r2SCAN ΔSCF on r2SCAN+rVV10 geometries run on surface-fluorinated (-111)-oriented monoclinic HfO2 (fluorine areal density 18.3 nm⁻²), N atom (bonded to 2 C and Ta, and to Hf of the surface; N-C 1.48 to 1.49 Å, N-Ta 2.26 Å, N-surface Hf 2.28 Å) of intact adsorbed Ta(NMe2)5, coverage = 0.76/nm2 (remark: not checked against measurements; the surface is metastable, as it has a lower form; a bond of the surface opens) finished: core-level N 1s binding-energy shift (relative to N bonded to 2 C and Ta in gaseous Ta(NMe2)5, a mean over 5 such atoms) = 2.61 eV, initial-state part of the N 1s shift (relative to N bonded to 2 C and Ta in gaseous Ta(NMe2)5, a mean over 5 such atoms) = 3.37 eV, final-state (screening) part of the N 1s shift (relative to N bonded to 2 C and Ta in gaseous Ta(NMe2)5, a mean over 5 such atoms) = -0.76 eV
HSE06 ΔSCF on r2SCAN+rVV10 geometries run on F-covered α-cristobalite SiO2(101) (F coverage = 4.9 nm⁻²), N atom (in C2H6N; bonded to 2 C, and to Si of the surface) of reacted Zr(NMe2)4 (split into C6H18FN3Zr (with F from the slab, on O and Si) and C2H6N (on Si)), coverage = 0.61/nm2 (remark: not checked against measurements; other products may be lower) finished: core-level N 1s binding-energy shift (relative to N bonded to 2 C and Zr in gaseous Zr(NMe2)4) = 2.36 eV